DFT results

amorphous form of InGaZnO$_{4}$, O atom (bonded to 1 In, 1 Ga and 1 Zn; 3.94 Å from the defect) at an O vacancy holding two H (charge 0; as two H on metals; the missing O was bonded to 2 In and 1 Ga; nearest metals In at 2.0 Å, Ga at 2.0 Å, In at 2.9 Å, Ga at 3.6 Å and Ga at 3.9 Å) by r2SCAN meta-GGA (remark: such values missed their lab check; a learned potential made the glass; includes a lasting rearrangement of the glass) → quadrupole coupling C_Q of ¹⁷O 4.66 MHz, field-gradient asymmetry η 0.58